Calculated properties

According to r2SCAN+rVV10 with HSE06 band edges, a cubic gallium arsenide (111)B/trigonal CaCd2As2(0001) heterostructure has a barrier height for holes going from the film to the substrate of 0.376 eV and a barrier height for electrons going from the substrate to the film of 0.777 eV. At the r2SCAN+rVV10 level, monoclinic Ni5Ge3(001) on top of hexagonal gallium nitride (10-10) shows a closest atomic contact across the interface of 1.95 angstrom and an interface dipole Δ of 0.251 eV. At the r2SCAN meta-GGA level, cubic FeIr [Pm-3m] shows a V/N of 13.4 Å3/atom. At the r2SCAN+rVV10 with HSE06 band edges level, a cubic palladium(111) contact to orthorhombic copper antimony disulfide (001) (remark: this method failed a lab check: a barrier's change between two metals on one substrate) shows a Schottky barrier Φ_n of 0.716 eV and a Schottky barrier Φ_p of 0.924 eV. According to r2SCAN+rVV10, cubic HoRh(111) on top of tetragonal Mg2NF(100), lattice match 2 (remark: this method failed a lab check: work of separation) has a work of separation per unit area of 1.55 J m-2. At the r2SCAN+rVV10 level, cubic ErMg(110) on top of titanium disilicide (010) (Fddd), lattice match 2 shows a work of separation per unit area of 2.54 J m-2, a closest atomic contact across the interface of 2.61 angstrom and a contact potential difference (CPD) of -0.716 eV. At the r2SCAN+rVV10 level, hexagonal hafnium(10-10) on top of trigonal dititanium oxide (0001), lattice match 4 shows a work of separation per unit area of 3.82 J m-2, a closest atomic contact across the interface of 2.64 angstrom and a contact potential difference (CPD) of -0.915 eV. According to r2SCAN+rVV10, C2/m CuAl(001) on Pnma CaZrO3(001), fit 2 (remark: this method failed a lab check: work of separation) has a work of separation per unit area of 1.53 J m-2. At the r2SCAN+rVV10 level, tetragonal HgCdTe2(100) [zincblende (110)] on top of tetragonal copper indium sulfide (110) shows a work of separation per unit area of 0.419 J m-2, a closest atomic contact across the interface of 2.60 angstrom and an interface dipole Δ of -0.601 eV. At the r2SCAN+rVV10 level, cubic gallium antimonide (110) on top of hexagonal SrIn2P2(10-10) shows a work of separation per unit area of 0.371 J m-2, a closest atomic contact across the interface of 2.75 angstrom and an interface dipole Δ of 1.03 eV. According to HSE06 with r2SCAN's spin-orbit shift, the 2D heterostructure hafnium disulfide/tungsten disulfide has a computed band gap of the bottom layer of 2.04 eV and a computed band gap of the top layer of 2.01 eV. According to r2SCAN+rVV10, Ccce AuSn4(010) on P63mc CdS(10-10) has a closest atomic contact across the interface of 2.62 angstrom and an interface dipole Δ of -0.537 eV.